DFT results

According to DFT (LDA), a neutral Se vacancy (site 1 of 3) in W2SSe3 (space group P3m1) (24-atom cell, from the pure elements) (remark: doubtful: it includes the strain energy of another functional's geometry) has a formation energy of 3.1 eV.